Simulation summary

bare Cu(111) versus amorphous SiO2 with 4.1 OH per nm², initial uptake of pentakis(dimethylamido)tantalum after the inhibitor (dimethylamino)trimethylsilane (100 Pa; a layer with a one-molecule gap in each cell wherever it stays), precursor at 10 Pa / transition-state theory on optB88-vdW//r2SCAN+rVV10 (no better than guessing on published processes) (remark: r2SCAN+rVV10 missed its lab check on sticking probabilities; first steps on ideal surfaces, not a film's selectivity; one patch of a glass that a learned potential made; the slab has a lower form; this approach missed its lab check on selectivity; uptake on Cu(111) may be too high; uptake on SiO2 may be too high) / log10 of the Cu(111)/SiO2 uptake rate ratio at 150 °C: 5.4 / log10 of the Cu(111)/SiO2 uptake rate ratio at 250 °C: 5.9